hydroxylated monoclinic HfO2(001), with 7.6 bridging OH per nm², after adsorbing 5.7 HF per nm², reaction HF(g) → HF(surface, split or whole), 1.05 nm² cell; HSE06//r²SCAN+rVV10 (remark: not checked against measurements; a rebuilt layer, which a real surface needn't reach); coverage-averaged reaction energy, 0 → this coverage -1.27 eV; average ΔE of reaction over the coverage range from 3.8 per nm² to the present coverage -1.10 eV
non-crystalline Ta$_{3}$N$_{5}$, reaction Ta-N + H2O → Ta-OH + H-N of one molecule with one Ta-N bond, arithmetic mean across 3 typical bonds; r²SCAN+rVV10 (remark: this method missed its lab check on reaction energies; a learned potential made the glass; the search is unsure in glasses with a metal; many such bonds gave no path; at some sites the attacked bond doesn't fully break); Δ$_{r}$E relative to the infinitely separated molecule and glass, negative if exoergic -0.85 eV
thermal ALD of molybdenum films on Mo(321) from MoCl$_{5}$, with H$_{2}$ as the second reactant, doses: 10 Pa for 2 s then 100 Pa for 10 s, with 5 s purges; a mean-field microkinetic model on rev-vdW-DF2 (worse than guessing on published processes) (remark: this model missed its lab check; depends on steps whose barriers are unknown; every site acts as a step edge in the model; no growth of Mo, with solid MoCl2 favoured; that may be false, as this functional puts deposition too far uphill); net Mo GPC at 100 °C 0.00 atoms/nm²; net Mo GPC at 200 °C 0.00 atoms/nm²
O vacancy in the vicinity of the a-In$_{3}$GaZn$_{2}$O$_{8}$/a-Al$_{2}$O$_{3}$ interface, d = 4.2 Å from interface 2 into a-Al$_{2}$O$_{3}$, local coordination 3 × Al, E$_{F}$ = E$_{V}$ (a-In$_{3}$GaZn$_{2}$O$_{8}$), μ ref. O$_{2}$ molecule; DFT-r2SCAN (remark: one site in one model; not converged with the cell's size; an unsure charge correction; a lower structure may be missing; not checked against measurements); defect formation energy E$_{f}$ for q = +2 0.55 eV
a-InGaZnO$_{4}$ (low density, 5.53 g/cc), O atom (bonded to 1 Ga and 2 Zn at 1.80 to 1.97 Å), pristine, quenched model 1; DFT-r2SCAN (remark: such values missed their lab check; a learned potential made the glass; the sign means little, as η is near 1); ¹⁷O NMR quadrupolar coupling parameter C_Q 4.53 MHz; electric field gradient asymmetry parameter 0.94
amorphous In-Ga-Zn oxide (In:Ga:Zn = 3:2:1), nearest metal to an H on metal at an O vacancy holding one H (charge +1); HSE06 ΔSCF on r²SCAN geometries (remark: not checked against measurements; a learned potential made the glass; without the cell's charged background, about 0.2 eV higher per unit of positive charge; some sites include a lasting rearrangement of the glass); avg. ΔBE(In 3d) (5 In sites, vs. mean In BE of the defect-free film) 0.18 eV; In 3d CLS (min. of 5 In sites, site BE minus average In BE in the defect-free film) -0.03 eV; highest In 3d core-level shift among 5 In sites, relative to the mean In 3d binding energy of the defect-free film 0.85 eV
HCOOH* → HCOO* + H* on W(110); r²SCAN+rVV10//rev-vdW-DF2 (remark: not checked against measurements); ΔE$_{rxn}$ (species adsorbed separately) -1.24 eV
polar orthorhombic (Pca21) Hf0.5Zr0.5O2 with Dy on 12.5% of the cation sites and compensating vacancies on 3.12% of the O sites, stress-free, one quasi-random Hf14Zr14Dy4O62 cell, uniform polarization reversal with oxygen crossing the cation planes, through Pbcm; r²SCAN+rVV10 (remark: this method missed its lab check; real films switch at far lower fields); intrinsic coercive field from the maximum slope of the switching path, forward 21.0 MV/cm; intrinsic coercive field from the maximum slope of the switching path, backward 29.0 MV/cm